Calculated properties

Compound & Space group & Method & Result \\
\hline
WV7Ti4O28 & R3 & r2SCAN & density 3.09 g/cm³; energy above competing phases 23 meV/atom; cohesive energy 6.19 eV/atom; states at Fermi level 0.20 per eV per atom \\
ThP2S6 & P4_2/m & r2SCAN & density 3.30 g/cm³; energy above competing phases -30 meV/atom; cohesive energy 4.37 eV/atom \\